cubic intermetallic ScPtPdIn [F-43m, No. 216]; LDA; N(E) within ~0.2 eV of E_F: 0.467 states/eV per atom; mean carrier speed at the Fermi energy: 6.672 10⁵ m/s; Voigt–Reuss–Hill shear modulus: 40.20 GPa; modulus of elasticity (Hill average): 111.3 GPa; Hill-averaged Poisson ratio: 0.385
orthorhombic molybdenum indium antimonide Mo2In3Sb [Fmm2, No. 42]; SOGGA11; atomic volume: 21.8 Å3/atom